According to PBEsol, the (010) surface of Ga5AlP6 (space group Cm) (5.8 Å film) has a surface energy of 0.92 J/m².
At the PBE+D3(BJ) level, a sheet of ordered InSe0.5S0.5 (space group P3m1) (4 layers) (remark: doubtful) shows an electron affinity of 4.66 eV.
At the r2SCAN level, the (111) surface of L12 LaPd3 (space group Pm-3m) (9.8 Å film) shows a work function of 3.46 eV.
At the PBEsol+D3(BJ) level, the hexagonal-diamond germanium (11-20) surface (4.0 Å film, hydrogen-capped) shows an electron affinity of 2.39 eV.
At the MACE-MPA-0 (machine-learned potential) level, the Zr_i (q = 0) defect in Ba2ZrSnO6 (space group P4/mmm) (30-atom cell, from the pure elements) shows a formation energy of 4.99 eV.
At the PBE level, InAl5 (space group C2/m) shows a volume of 18.4 Å³ per atom.
At the PBE level, the (10-10) surface of MgLiP (space group P-62m) (17.0 Å film) shows a surface energy of 0.87 J/m².
At the PBE level, the Mg2HgZn2Te5 (11-20) surface (space group R3m) (9.0 Å film) shows a surface energy of 0.21 J/m².
At the PBE level, LiCaMg2 (space group P4/mmm) shows a mean Fermi velocity of 5.431 10⁵ m/s, a shear modulus (Hill average) of 17.04 GPa, a Young's modulus (Hill average) of 41.68 GPa, an elastic constant C11 of 39.28 GPa, an elastic constant C12 of 14.05 GPa and an elastic constant C13 of 20.02 GPa.
At the PBE level, BaCa3Zn2N4 (space group Amm2) shows a bulk modulus of 66 GPa.
According to PET-OMat-S+D3(BJ) (machine-learned potential), the V_Ta (q = 0) defect (site 1 of 2) in MgHfTa2O8 (space group C2) (24-atom cell, from the pure elements) has a formation energy of 16.34 eV.
According to HSE06@PBE, the Zr2N2S (11-20) surface (space group P6_3/mmc) (7.1 Å film) has an electron affinity of 3.53 eV.